Calculated properties

compound, symmetry, case, lab value, functional, remark, result
ordered Cd₀.₈Zn₀.₂S₀.₂Te₀.₈, R3m, -, -, r²SCAN, -, volume 31.8 Å³ per atom
AgCoCu₂, P2/m, -, -, PBEsol+SOC, -, net moment 0.35 μB per atom
CoGe₆La, P4/mmm, -, -, PBEsol+DMFT, -, calculated band gap 0.00 eV
Sr2LuSbO6, C2/m, -, -, AM05, doubtful: it includes the strain energy of another functional's geometry, energy of formation -2.77 eV per atom
SrAsF, Cmcm, -, -, HSE12, "doubtful: the k-mesh, or the interpolation on it, may be too coarse", density of states within about 0.2 eV of the Fermi level 0.142 states/eV per atom
Ag₆BrO₅P, F4̄3m, -, -, r²SCAN, -, volume 16.4 Å³ per atom
Cr3Mn, Cmcm, -, -, PBEsol+DMFT, -, calculated band gap 0.00 eV
Rb3K2LiP2, R-3m, -, -, TASK, -, mean electron mass 0.32 electron masses
AuMg₄PtRh₂, R3̄m, "biaxial ε_∥ = +0.5%, (0001) plane", -, GGA-PBEsol, -, volume 15.3 Å³ per atom
AlPd₂, P6₃/mmc, -, -, SCAN, -, density of states within about 0.2 eV of the Fermi level 0.270 states/eV per atom
La₂Mn₃Si₄Zn, P4̄m2, magnetic ordering: ferromagnetic, -, r²SCAN, -, net moment 1.06 μB per atom
CFe₂Sc₂Sn₂, C2/m, magnetic ordering: ferromagnetic, -, LAK, doubtful: it includes the strain energy of another functional's geometry, energy of formation -0.22 eV per atom
β-SiZr, -, "ε_[001] = -3%, uniaxial", "unstrained SiZr (phase not stated): band gap = 0 eV (metallic, no gap)", HSE, -, calculated band gap 0.00 eV
Au₃HfRhTi, P4mm, -, -, SevenNet-l3i5 (machine-learned potential), -, energy of formation -0.58 eV per atom
ordered Ga₀.₅Al₀.₅P₀.₅Sb₀.₅, P3m1, -, -, PET-OMAD-S (machine-learned potential), -, elastic constant C44 26.38 GPa; Poisson's ratio (Hill average) 0.287; Vickers hardness (empirical estimate) 4.505 GPa; longitudinal speed of sound in a polycrystal 4.854 km/s; transverse speed of sound in a polycrystal 2.651 km/s; elastic Debye temperature 303.5 K
Al₅CoNiTi₄, Pm, "biaxial ε_∥ = -3%, (010) plane", -, BLYP, -, density of states within about 0.4 eV of the Fermi level 0.617 states/eV per atom